Computed values

crystal	space group	method	result
Nb2YN4	C2/m	r²SCAN	magnetic moment per atom 0.0 Bohr magnetons per atom
RhTe4	P21/c	r²SCAN	D_calc 7.13 g/cm^3; formation energy with respect to competing phases 45 meV/atom; cohesive energy per atom 3.15 eV per atom; DOS(E_F) 0.30 per eV per atom